We ran DFT (r2SCAN) on Hf8Ni3Ge (hafnium nickel germanide) (P422) and found that its Hf2Ge–Hf2Ni mixing energy (I4/mcm endmembers as reference) is 35.58 meV atom⁻¹.